crystal	space group	system	theory	G-modulus [GPa]	modulus of elasticity [GPa]
CuNbS3	Pnma	-	r2SCAN meta-GGA	16	39
SrInSi	No. 194	-	r2SCAN meta-GGA	33	79
Na8Li25F33	No. 164	-	r²SCAN+rVV10	48	118
Re4Os5Pd	No. 38	NM calculation	r2SCAN meta-GGA	235	589
BaP2N4	No. 162	-	DFT (PBE)	62.3	158
ScNi2B2	No. 65	-	r2SCAN meta-GGA	83	214
BaRu2P2	I4/mmm	-	r2SCAN meta-GGA	52	133
GdIr3	Pm-3m	-	r2SCAN meta-GGA	105	272
Mo2PdB3	No. 63	-	r2SCAN meta-GGA	141	364
ZrMnIr2	No. 225	-	r2SCAN meta-GGA	62	168
MoCrP	Pnma	-	r2SCAN meta-GGA	95	246
ordered Hg0.5Cd0.5S	No. 122	-	r²SCAN+rVV10	15	41
L12 HfPt3	-	-	r2SCAN meta-GGA	119.3	309
Lu4Ga2O	No. 139	-	r2SCAN meta-GGA	61.3	149
LiGaO2	Pna21	-	r2SCAN meta-GGA	50	129
GdMg5Bi4	P-3m1	-	r²SCAN+rVV10	17	44
W2CoNiSi2	No. 12	-	r2SCAN meta-GGA	169	424
LaHgCd	No. 194	-	r²SCAN+rVV10	27	69
NaTlS	R-3m	-	r²SCAN+rVV10	12	31
LiYSi	P-62m	no spin	r2SCAN meta-GGA	52	122
CsLiHg2Br6	P-1	-	r²SCAN+rVV10	8.9	22
RbZnSb	No. 194	-	r²SCAN+rVV10	21	51
Sc9Be4Si8Te3	No. 189	-	r2SCAN meta-GGA	67.2	164
Li6AlMoO7F	No. 216	-	r2SCAN meta-GGA	108	268
HoIr2	No. 227	-	DFT (PBE)	90	235
MnMo2N3	No. 193	-	r2SCAN meta-GGA	129	335
BaPbV2O6	No. 107	-	r2SCAN meta-GGA	40	100
HfP2	No. 62	-	r2SCAN meta-GGA	94	229
K2NaMoF6	No. 225	-	r2SCAN meta-GGA	25	63
Ti5Sn	Cmmm	-	r2SCAN meta-GGA	37	99
U2Nb	No. 191	-	r2SCAN meta-GGA	114.4	274
NdMnCoSiC	No. 12	-	r2SCAN meta-GGA	88	213